Calculated properties

[DFT (PBE)] hexagonal ScTaC2 in P63/mmc, (11-20) plane strained biaxially by +1%: lattice constant a = 3.246 Å, lattice constant c = 10.55 Å, density = 8.688 g/cm³, mean distance to the nearest neighbour = 2.260 Å, shortest distance from Sc to its first shell of neighbours = 2.323 Å, longest distance from Sc to its first shell of neighbours = 2.339 Å